1. IrF6/SiH(CH3)3 thermal ALD process for Ir on Ir(111), doses: 10 Pa for 2 s then 100 Pa for 10 s, with 5 s purges: a mean-field microkinetic model on r²SCAN+rVV10//rev-vdW-DF2 (worse than guessing on published processes) (remark: this model missed its lab check; no growth of Ir, with solid C favoured; that may be false, as this functional puts deposition too far uphill) net Ir growth per cycle at 100 °C 0.00 atoms/nm², net Ir growth per cycle at 200 °C 0.00 atoms/nm², net Ir growth per cycle at 300 °C 0.00 atoms/nm², net Ir growth per cycle at 400 °C 0.00 atoms/nm²
2. thermal ALD of IrSi on Si-terminated IrSi(011) (axes b < a < c) from Ir(Me-amd)(CO)2, then SiHCl3, then H2, doses: 10 Pa for 2 s then 100 Pa for 10 s then 100 Pa for 10 s, with 5 s purges, Me-amd: N,N'-dimethylacetamidinate: a mean-field microkinetic model on r²SCAN+rVV10//rev-vdW-DF2 (worse than guessing on published processes) (remark: this model missed its lab check; growth from the precursor alone may be false; the precursor already loosens a ligand as it lands; the model has no sink for the precursor's carbon, so any that stays limits growth; unlimited, CVD-like growth from an endless supply of gas, off the film's composition, with solid C favoured) net Ir growth per cycle at 300 °C 1.4 atoms/nm², net Si growth per cycle at 300 °C 0.84 atoms/nm², net Ir growth per cycle at 400 °C 29 atoms/nm², net Si growth per cycle at 400 °C 2.4 atoms/nm²